First-principles data

Hg2 O4 W1 (C2/c)
functional: r2SCAN+rVV10
ΔHf: -1.51 eV per atom
measured: Hg2 O4 W1 (phase not stated): formation enthalpy = -958 kJ/mol (298 K)

BaSr2TeO6 (P21/c)
functional: r2SCAN
ΔHf: -2.55 eV per atom

In3 Li2 (C2/m)
functional: r2SCAN
ΔHf: -0.27 eV per atom

F6 Ga1 Lu1 (R-3)
functional: r2SCAN
ΔHf: -3.62 eV per atom

I1 Ir1 Te1 (P-3m1)
functional: r2SCAN+rVV10
ΔHf: -0.21 eV per atom

I1 O2 Ta1 (Imm2)
functional: r2SCAN+rVV10
ΔHf: -2.33 eV per atom

Li2Al (Cmcm)
functional: r2SCAN+rVV10
ΔHf: -0.16 eV per atom

C4 Li1 Ni1 Sc2 (Immm)
functional: r2SCAN
ΔHf: -0.30 eV per atom

Na2 Se3 Sn1 (Aea2)
functional: r2SCAN
ΔHf: -0.93 eV per atom

Hg1 Mo1 O4 (I4₁/a)
functional: r2SCAN
ΔHf: -1.54 eV per atom

Al1 Au1 Se2 (P4₂/m)
functional: r2SCAN
ΔHf: -0.64 eV per atom

Si1 Ta2 (I4/mcm)
functional: r2SCAN+rVV10
ΔHf: -0.62 eV per atom
measured: formation enthalpy = -30.7 kcal/mol (tetragonal)

K2PtBi2 (Cmcm)
functional: r2SCAN+rVV10
ΔHf: -0.39 eV per atom

Li2SrHfF8 (I-4)
functional: r2SCAN
ΔHf: -3.85 eV per atom

Be2 Cu1 Pt1 (P4/mmm)
functional: PBEsol
ΔHf: -0.45 eV per atom

Mg3Pd2AuH3 (Pmmm)
functional: PBE
ΔHf: -0.41 eV per atom

F1 O2 Rb1 Se1 (P2₁2₁2₁)
functional: r2SCAN
ΔHf: -1.64 eV per atom

nickeline (NiAs)
functional: r2SCAN
ΔHf: -0.29 eV per atom
measured: formation enthalpy = -73.291 kJ/mol (single crystal, 298.15 K)

Br3 Sc1 (R-3)
functional: r2SCAN+D4
ΔHf: -1.97 eV per atom
measured: formation enthalpy = -743.1 kJ/mol (298 K)

Li7Ba2Au (I4/mmm)
functional: r2SCAN+rVV10
ΔHf: -0.15 eV per atom

Bi1 Ga1 O3 (Pc)
functional: r2SCAN
ΔHf: -1.67 eV per atom

Ba1 Mo1 Os1 P2 (I-4m2)
functional: r2SCAN
ΔHf: -0.73 eV per atom

Ge1 Li2 Zn1 (F-43m)
functional: r2SCAN
ΔHf: -0.36 eV per atom

Na2LiHSe2 (R3m)
functional: PBE
ΔHf: -0.82 eV per atom